{"formula": "Ta(CH3)3(NH3)Cl2* dissociation into Ta(CH3)3Cl2* + NH3* on the nitrogen-terminated (10-11) surface of ε-TaN", "xc": "rev-vdW-DF2", "absolute value of the transition-state imaginary frequency, frozen slab [cm^-1]": 70, "net Bader charge on the adsorbate in the activated complex [e]": -0.73}